DFT results

* MnNpTe4Tl2 (P2/m), Np-237 Mossbauer data: r2SCAN+rVV10 chemical isomer shift of neptunium with respect to NpAl2 6 mm/s
* CoF6Np (R-3m), Np-237 Mossbauer data: r²SCAN chemical isomer shift of neptunium with respect to NpAl2 -4 mm/s
* BeCoNpP2 (I-4m2), Np-237 Mossbauer data: r²SCAN chemical isomer shift of neptunium with respect to NpAl2 14 mm/s
* N5NpTh2 (C2/c), Np-237 Mossbauer data: r²SCAN chemical isomer shift of neptunium with respect to NpAl2 -65 mm/s
* Ba2CsI8Np (P2/m), Np-237 Mossbauer data: r²SCAN chemical isomer shift of neptunium with respect to NpAl2 29 mm/s
* Ba3NpO9U2 (P-3m1), Np-237 Mossbauer data: r²SCAN chemical isomer shift of neptunium with respect to NpAl2 -11 mm/s
* AcAlNpO6 (P312), 237Np Mössbauer spectrum: r²SCAN chemical isomer shift of neptunium with respect to NpAl2 -62 mm/s
* NpO8P2Rb2 (P-3), Np-237 Mossbauer data: r²SCAN chemical isomer shift of neptunium with respect to NpAl2 -7 mm/s
* Cl8NpPb2Rb (P2/m), Np-237 Mossbauer data: r²SCAN chemical isomer shift of neptunium with respect to NpAl2 30 mm/s
* Na2PbNpI8 (P2/m), 237Np Mössbauer spectrum: r²SCAN chemical isomer shift of neptunium with respect to NpAl2 3 mm/s
* AgNpO6Sr2 (C2/m), Np-237 Mossbauer data: r²SCAN chemical isomer shift of neptunium with respect to NpAl2 -61 mm/s
* Ca2NpSe6Tl3 (C2/m), Np-237 Mossbauer data: r2SCAN+rVV10 chemical isomer shift of neptunium with respect to NpAl2 -13 mm/s